First-principles data

We ran HSE06, on the structure from r2SCAN+U, of the electrons alone, at long wavelengths on Ni2O8SrV2 (I41cd) and found that its birefringence is 0.022 and its refractive index is 2.046.
We ran r2SCAN, of the electrons alone, at long wavelengths on SrMg2Ga2N4 (Cm) and found that its birefringence is 0.046 and its refractive index is 2.340.
When ordered Bi2Te0.5S2.5 (C2/m) is calculated with r2SCAN, of the electrons alone, at long wavelengths, the birefringence is 1.064 and the refractive index is 4.178.
We ran r2SCANh, of the electrons alone, at long wavelengths on Hg2Nb2O7 (Fd-3m) and found that its birefringence is 0.000 and its refractive index is 2.494.
When KNdW2O8 (C2/m) is calculated with HSE06, of the electrons alone, at long wavelengths, the birefringence is 0.056 and the refractive index is 1.907. Measurements on KNdW2O8 (C2/c) find a refractive index of 1.857 (at 589 nm).
When AgAlGeO4 (R3c) is calculated with r2SCAN, of the electrons alone, at long wavelengths, the birefringence is 0.049 and the refractive index is 1.547.
We ran r2SCANh, of the electrons alone, at long wavelengths on O5Pb3Ti (P21) and found that its birefringence is 0.081 and its refractive index is 2.186.
We ran r2SCAN, of the electrons alone, at long wavelengths on La3GaO6 (Cmc21) and found that its birefringence is 0.024 and its refractive index is 2.006.
We ran r2SCAN, of the electrons alone, at long wavelengths on BeTe4Zn3 (P-43m) and found that its birefringence is 0.000 and its refractive index is 2.754.
When K2S5Si2 (C2/c) is calculated with r2SCAN, of the electrons alone, at long wavelengths, the birefringence is 0.023 and the refractive index is 1.905.
We ran HSE06, on the structure from r2SCAN+U, of the electrons alone, at long wavelengths on Mg2CoNb2O8 (C2/c) and found that its birefringence is 0.079 and its refractive index is 2.035.
We ran r2SCANh, of the electrons alone, at long wavelengths on CdO4Sr3 (Pm-3m) and found that its birefringence is 0.000 and its refractive index is 2.031.
When cadmium cyanamide (R-3m) is calculated with HSEsol, of the electrons alone, at long wavelengths, the birefringence is 0.635 and the refractive index is 2.014.
When magnesium metaborate (Pbcn) is calculated with r2SCAN, of the electrons alone, at long wavelengths, the birefringence is 0.098 and the refractive index is 1.636. When MgB2O4 (phase not stated) is measured, the refractive index is 1.605 (at 589 nm, least principal value).
We ran HSE06, on the structure from r2SCAN+U+rVV10, of the electrons alone, at long wavelengths on beta-ferric molybdate and found that its birefringence is 0.050 and its refractive index is 1.918.
When pyroxene-type BiGaO3 is calculated with r2SCANh, of the electrons alone, at long wavelengths, the birefringence is 0.116 and the refractive index is 2.129.